Simulation summary

Q: What does r2SCAN+D3(BJ) give for BiSF in Pnma, no. 62?
A: The modulus of rigidity (Hill average) is 36.72 GPa, the Hill Young's modulus E_H is 88.55 GPa, the Poisson's ratio (Voigt–Reuss–Hill average) is 0.206, the speed of sound (longitudinal, polycrystalline) is 3.583 km s⁻¹ and the transverse wave speed c_T in a polycrystalline solid is 2.180 km s⁻¹.

Q: What does PBEsol give for LaIn2BiSe4 in P2/m, no. 10?
A: The modulus of rigidity (Hill average) is 19.08 GPa, the Hill Young's modulus E_H is 49.17 GPa, the Poisson's ratio (Voigt–Reuss–Hill average) is 0.288, the speed of sound (longitudinal, polycrystalline) is 3.175 km s⁻¹, the transverse wave speed c_T in a polycrystalline solid is 1.731 km s⁻¹ and the θ_D from the mean sound velocity is 186.8 K.

Task: estimate the PBEsol result for ordered Mg0.5Zn0.5In in R-3m, no. 166.
Answer: modulus of rigidity (Hill average) 18.73 GPa, Hill Young's modulus E_H 49.89 GPa, c11 64.23 GPa, c12 36.14 GPa, c13 39.97 GPa and c33 92.03 GPa

Task: estimate the SevenNet-0 (machine-learned potential) result for GdNiSi in I41md, no. 109.
Answer: modulus of rigidity (Hill average) 26.69 GPa, Hill Young's modulus E_H 73.38 GPa, c11 119.1 GPa, c12 76.90 GPa, c13 88.74 GPa and c33 140.7 GPa

Q: What does MACE-MPA-0 (machine-learned potential) give for Ag2CuPS4 in Ama2, no. 40?
A: The modulus of rigidity (Hill average) is 15.42 GPa, the Hill Young's modulus E_H is 42.28 GPa, the maximum phonon frequency at Γ (simulation cell) is 479.4 cm^-1, the relative energy vs. I-4 ordering is 13.03 meV per atom, the Poisson's ratio (Voigt–Reuss–Hill average) is 0.371 and the speed of sound (longitudinal, polycrystalline) is 4.117 km s⁻¹.

Q: What does vdW-DF-cx give for CdAlSbSe in R3m, no. 160?
A: The modulus of rigidity (Hill average) is 21.05 GPa, the Hill Young's modulus E_H is 55.54 GPa, the c11 is 83.50 GPa, the c12 is 35.95 GPa and the c13 is 32.05 GPa.

Q: What does MACE-MPA-0 (machine-learned potential) give for KGdTe2 in R-3m?
A: The modulus of rigidity (Hill average) is 15.51 GPa, the Hill Young's modulus E_H is 39.02 GPa, the c11 is 50.46 GPa, the c12 is 13.54 GPa, the c13 is 17.56 GPa and the c33 is 43.92 GPa.

Task: estimate the PET-OMAD-S (machine-learned potential) result for Hf4SnC3 in P63/mmc.
Answer: modulus of rigidity (Hill average) 109.2 GPa, Hill Young's modulus E_H 268.7 GPa, c11 317.2 GPa, c12 93.99 GPa, c13 97.78 GPa and c33 286.1 GPa

Q: What does PBEsol give for cubic Laves phase PuNi2 (remark: doubtful: the cell is unstable against strain in DFT)?
A: The modulus of rigidity (Hill average) is 60.51 GPa, the Hill Young's modulus E_H is 160.2 GPa, the c11 is 222.3 GPa, the c12 is 115.4 GPa, the c44 is 65.74 GPa and the Poisson's ratio (Voigt–Reuss–Hill average) is 0.323.

Q: What does SevenNet-0 (machine-learned potential) give for SrCaAu2F8 in I422?
A: The modulus of rigidity (Hill average) is 20.46 GPa, the Hill Young's modulus E_H is 55.49 GPa, the c11 is 80.13 GPa, the c12 is 53.06 GPa, the c13 is 53.76 GPa and the c33 is 99.51 GPa.

Task: estimate the PET-OMat-S (machine-learned potential) result for FeGe2SeTe2 in Immm, no. 71 (remark: not the ground state).
Answer: modulus of rigidity (Hill average) 29.12 GPa, Hill Young's modulus E_H 73.38 GPa, Poisson's ratio (Voigt–Reuss–Hill average) 0.260, speed of sound (longitudinal, polycrystalline) 3.809 km s⁻¹, transverse wave speed c_T in a polycrystalline solid 2.169 km s⁻¹ and θ_D from the mean sound velocity 249.1 K

Task: estimate the MACE-MPA-0 (machine-learned potential) result for Ag6TaNbS8 in P-4m2, no. 115.
Answer: modulus of rigidity (Hill average) 10.34 GPa, Hill Young's modulus E_H 26.60 GPa, c11 33.87 GPa, c12 19.43 GPa, c13 9.17 GPa and c33 43.75 GPa

Task: estimate the SevenNet-l3i5 (machine-learned potential) result for ordered Ba0.25Ca0.75O3 in C2, no. 5.
Answer: modulus of rigidity (Hill average) 21.30 GPa, Hill Young's modulus E_H 57.38 GPa, Poisson's ratio (Voigt–Reuss–Hill average) 0.347, speed of sound (longitudinal, polycrystalline) 5.254 km s⁻¹, transverse wave speed c_T in a polycrystalline solid 2.545 km s⁻¹ and θ_D from the mean sound velocity 351.7 K

Task: estimate the MACE-MPA-0+D3(BJ) (machine-learned potential) result for AgGa4AlSe8 in P-42m, no. 111 (on the lattice of AgIn4AlSe8).
Answer: modulus of rigidity (Hill average) 15.61 GPa, Hill Young's modulus E_H 36.28 GPa, c11 37.74 GPa, c12 10.78 GPa, c13 10.47 GPa and c33 24.96 GPa

Task: estimate the PET-OMat-S (machine-learned potential) result for Hf2Ti4PtSb in Pm, no. 6.
Answer: modulus of rigidity (Hill average) 59.34 GPa, Hill Young's modulus E_H 153.8 GPa, Poisson's ratio (Voigt–Reuss–Hill average) 0.296, speed of sound (longitudinal, polycrystalline) 4.556 km s⁻¹, transverse wave speed c_T in a polycrystalline solid 2.452 km s⁻¹ and θ_D from the mean sound velocity 309.8 K

Q: What does PET-MAD-S 1.6 (machine-learned potential) give for Rb2CaHgF6 in Fm-3m, no. 225?
A: The modulus of rigidity (Hill average) is 19.01 GPa, the Hill Young's modulus E_H is 51.22 GPa, the c11 is 96.16 GPa, the c12 is 35.65 GPa, the c44 is 13.80 GPa and the Poisson's ratio (Voigt–Reuss–Hill average) is 0.347.